1. a free-standing (100) film of 6 cation layers cut from non-polar orthorhombic (Pbcn) ZrO2, indexed on a 5.0 × 5.6 × 5.2 Å cell, with 1 × (O replaced by NH) on each face per 29 Å² cell: one-shot HSE06 on r2SCAN+rVV10 orbitals and geometries (remark: not checked against measurements) energy of the crystal that it was cut from relative to the bulk monoclinic (P21/c) phase 108.6 meV per cation
2. amorphous In-Ga mixed oxide with a molar In-to-Ga ratio of 1:1, In atom (bonded to 5 O; 3.98 Å from the defect) at an O vacancy with one H 3.7 Å away (charge -1; as H on metal; the missing O was bonded to 1 In and 2 Ga; the metals nearest to the vacant site are In at 1.5 Å, In at 2.0 Å, In at 2.4 Å, In at 3.3 Å and Ga at 3.3 Å): r²SCAN (remark: not checked against measurements; a learned potential made the glass; it may ionize in a larger cell; metals trap two of the electrons, and in HSE06 such forms are almost never as stable as charge +1; without the cell's charged background, about 0.2 eV higher per unit of positive charge; with the core hole its sign may differ) initial-state In 1s binding-energy shift (relative to its element's mean in the defect-free film) -0.18 eV, initial-state In 1s binding-energy shift (relative to the same atom without the defect) 0.12 eV